Computed values

## the aqueous cleavage of the Ge-H bond of Ge(SiH3)2(OH)-H (a cluster model of SiGe) by OH⁻, 3 further explicit waters, etchant at 1 mol/L, associative path
ωB97M-V/SMD//B3LYP-D4 results
remark: this method missed its lab check
reactant-complex free energy at 25 °C, referenced to the free reactants: 11.9 kJ/mol
activation free energy ΔG‡ from the isolated reactants to TS1 at 25 °C (H transfer with formation of the Ge-O bond): 33.2 kJ/mol
relative Gibbs energy of intermediate 1 (adduct, 25 °C, separated reactants = 0): 30.1 kJ/mol
second-intermediate free energy referenced to the free reactants (bond broken, entering group bonded to the centre, 25 °C): 89.9 kJ/mol
ΔG(TS3, H transfer) vs. separated reactants at 25 °C: 91.9 kJ/mol
ΔG(separated reactants → product complex) at 25 °C: 4.7 kJ/mol

## the aqueous cleavage of the Sn-O bond of Sn(OH)3-OSn(OH)3 (a cluster model of SnO2) by HO2⁻ (keeping its O-O bond), 3 further explicit waters, etchant at 1 mol/L, a path on which the metal first binds the new group
LC-ωPBE-D3(BJ)/SMD//B3LYP-D4 results
remark: this method missed its lab check; includes the metal's uptake of water; the metal may hold too few waters; forms with a further bridge, which can be much lower, were left out
reactant-complex free energy at 25 °C, referenced to the free reactants: -101.6 kJ/mol
ΔG‡(TS1) vs. separated reactants (Sn–O formation, 25 °C): -100.5 kJ/mol
ΔG for forming the first intermediate, with the bond unbroken and a new non-water ligand on the metal, from the separate reactants at 25 °C: -111.4 kJ/mol
TS2 free energy vs. free reactants (2 H transfers, 25 °C): -94.0 kJ/mol
ΔG(separated reactants → Int2) at 25 °C, with the bond still intact and a new ligand other than water on the metal: -113.9 kJ/mol
ΔG‡ for Sn-O bond cleavage via TS3 measured from the separated reactants at 25 °C: -77.0 kJ/mol

## the aqueous cleavage of the Ge-Ge bond of GeH(SiH3)2-GeH3 (a cluster model of SiGe) by water, 3 further explicit waters, in pure water, direct path with no adduct
PBE0-D3(BJ)/SMD//B3LYP-D4 results
remark: this method missed its lab check
reactant-complex free energy at 25 °C, referenced to the free reactants: 19.2 kJ/mol
ΔG(TS1) vs. separated reactants (Ge-O forms, Ge-Ge breaks, 25 °C): 184.9 kJ/mol
free energy at 25 °C of the bond-cleaved intermediate with a new group on the centre, relative to the isolated reactants: 173.7 kJ/mol
ΔG(separated reactants → product complex) at 25 °C: 58.0 kJ/mol

## the aqueous cleavage of the Si-O bond of Si(OH)2F-OH by F⁻, 3 further explicit waters, etchant at 1 mol/L, associative path
LC-ωPBE-D3(BJ)/SMD//B3LYP-D4 results
remark: this method missed its lab check
reactant-complex free energy at 25 °C, referenced to the free reactants: 9.3 kJ/mol
ΔG‡(TS1) vs. separated reactants (Si–F formation, 25 °C): 29.5 kJ/mol
relative Gibbs energy of the intermediate adduct (25 °C, separated reactants taken as zero): 7.6 kJ/mol
ΔG_TS2 (Si-O breaking + H transfer, T = 25 °C, relative to the free reactants): 83.5 kJ/mol
ΔG(separated reactants → product complex) at 25 °C: 8.5 kJ/mol

## cleavage of the Si–C bond in Si(OH)3-CH2Si(OH)3 (model cluster for SiC or SiCO) by aqueous OH⁻, 3 further explicit waters, etchant at 1 mol/L, associative path
r²SCAN-D4/SMD//B3LYP-D4 results
remark: this method missed its lab check
reactant-complex free energy at 25 °C, referenced to the free reactants: -20.5 kJ/mol
activation free energy ΔG‡ from the isolated reactants to TS1 at 25 °C (H transfer with formation of the Si-O bond): 23.2 kJ/mol
relative Gibbs energy of the intermediate adduct (25 °C, separated reactants taken as zero): 12.6 kJ/mol
G(TS2) − ΣG(isolated reactants) for Si–C bond breaking with H transfer at 25 °C: 84.2 kJ/mol
ΔG(separated reactants → product complex) at 25 °C: -112.9 kJ/mol

## hydrolytic scission by liquid water of the phosphorus–oxygen bond in PO(OH)2-OPO(OH)2 (a cluster representing phosphorus-doped silica glass), 3 further explicit waters, in pure water, direct path with no adduct
LC-ωPBE-D3(BJ)/SMD//B3LYP-D4 results
remark: this method missed its lab check
reactant-complex free energy at 25 °C, referenced to the free reactants: -42.5 kJ/mol
transition-state free energy relative to infinitely separated reactants at 25 °C (new P–O bond forms as old P–O bond breaks, with 3 H transfers): 59.4 kJ/mol
ΔG(separated reactants → product complex) at 25 °C: -67.7 kJ/mol

## the aqueous cleavage of the Sc-O bond of Sc(OH)F(H2O)-OSc(OH)2(H2O) (a cluster model of Sc2O3) by HCl, 3 further explicit waters, etchant at 1 mol/L, its parts already together, a path on which the metal first binds the new group
LC-ωPBE-D3(BJ)/SMD//B3LYP-D4 results
remark: this method missed its lab check; includes the metal's uptake of water; the metal may hold too few waters; forms with a further bridge, which can be much lower, were left out
reactant-complex free energy at 25 °C, referenced to the free reactants: -119.0 kJ/mol
ΔG for forming the first intermediate, with the bond unbroken and a new non-water ligand on the metal, from the separate reactants at 25 °C: -106.2 kJ/mol
TS2 free energy vs. free reactants (2 H transfers, 25 °C): -65.9 kJ/mol
ΔG(separated reactants → Int2) at 25 °C, with the bond still intact and a new ligand other than water on the metal: -71.0 kJ/mol
ΔG‡ for Sc-O bond cleavage via TS3 measured from the separated reactants at 25 °C: -65.7 kJ/mol
ΔG(separated reactants → product complex) at 25 °C: -99.3 kJ/mol

## aqueous oxidation of the Si-As bond of SiH2(OH)-AsH2 (a cluster model of arsenic-doped silicon) by HO2⁻, 3 further explicit waters, etchant at 1 mol/L, multistep oxidation
LC-ωPBE-D3(BJ)/SMD//B3LYP-D4 results
remark: this method missed its lab check
reactant-complex free energy at 25 °C, referenced to the free reactants: -12.3 kJ/mol
ΔG‡(TS1) vs. separated reactants (Si–O formation, 25 °C): 26.6 kJ/mol
relative Gibbs energy of the intermediate adduct (25 °C, separated reactants taken as zero): 1.6 kJ/mol
ΔG(TS2) vs. separated reactants (As–O forming, Si–As and O–O breaking, H transfer, 25 °C): 46.7 kJ/mol
ΔG(separated reactants → product complex) at 25 °C: -377.0 kJ/mol

## aqueous cleavage of the Si-Si bond of Si(OSiH3)(SiH3)2-SiH3 (a cluster model of silicon under its native oxide) by F⁻, 3 further explicit waters, etchant at 1 mol/L, associative path
ωB97M-V/SMD//B3LYP-D4 results
remark: this method missed its lab check
reactant-complex free energy at 25 °C, referenced to the free reactants: 23.2 kJ/mol
ΔG‡(TS1) vs. separated reactants (Si–F formation, 25 °C): 49.6 kJ/mol
relative Gibbs energy of intermediate 1 (adduct, 25 °C, separated reactants = 0): 33.9 kJ/mol
second-intermediate free energy referenced to the free reactants (bond broken, entering group bonded to the centre, 25 °C): 62.9 kJ/mol
ΔG(TS3, 2 H transfers) vs. separated reactants at 25 °C: 87.9 kJ/mol
ΔG(separated reactants → product complex) at 25 °C: -61.9 kJ/mol

## aqueous-phase Si–H scission by HF2⁻ in the SiH(SiH3)2-H cluster model of Si, 2 further explicit waters, etchant at 1 mol/L, associative path
LC-ωPBE-D3(BJ)/SMD//B3LYP-D4 results
remark: this method missed its lab check
reactant-complex free energy at 25 °C, referenced to the free reactants: 29.6 kJ/mol
ΔG‡(TS1) vs. separated reactants (Si–F formation, 25 °C): 74.8 kJ/mol
relative Gibbs energy of the intermediate adduct (25 °C, separated reactants taken as zero): 69.8 kJ/mol
ΔG(TS2, Si–H cleavage + H transfer) vs. separated reactants at 25 °C: 82.5 kJ/mol
ΔG(separated reactants → product complex) at 25 °C: -39.0 kJ/mol

## Mo–O bond-breaking reaction of the MoO3 model cluster MoO2(OH)-OMoO2OH with HO2⁻ (O–O bond retained) in water, 3 further explicit waters, etchant at 1 mol/L, a path on which the metal first binds the new group
PBE0-D3(BJ)/SMD//B3LYP-D4 results
remark: this method missed its lab check; includes the metal's uptake of water; the metal may hold too few waters; forms with a further bridge, which can be much lower, were left out
reactant-complex free energy at 25 °C, referenced to the free reactants: -99.1 kJ/mol
ΔG for forming the first intermediate, with the bond unbroken and a new non-water ligand on the metal, from the separate reactants at 25 °C: -81.2 kJ/mol
ΔG of TS2 vs. separated reactants (H transfer, 25 °C): -69.5 kJ/mol
ΔG(separated reactants → Int2) at 25 °C, with the bond still intact and a new ligand other than water on the metal: -117.2 kJ/mol
ΔG(separated reactants → product complex) at 25 °C: -89.9 kJ/mol

## the aqueous oxidation of the Si-H bond of SiH(GeH3)F-H (a cluster model of SiGe) by peracetic acid, 3 further explicit waters, etchant at 1 mol/L, multistep oxidation
r²SCAN-D4/SMD//B3LYP-D4 results
remark: this method missed its lab check
reactant-complex free energy at 25 °C, referenced to the free reactants: 23.9 kJ/mol
activation free energy ΔG‡ from the isolated reactants to TS1 at 25 °C (H transfer with formation of the Si-O bond): 29.0 kJ/mol
relative Gibbs energy of the intermediate adduct (25 °C, separated reactants taken as zero): 29.5 kJ/mol
G(TS2) − G(separated reactants) for H–O bond making, Si–H and O–O bond breaking and H transfer at 25 °C: 43.0 kJ/mol
ΔG(separated reactants → product complex) at 25 °C: -420.7 kJ/mol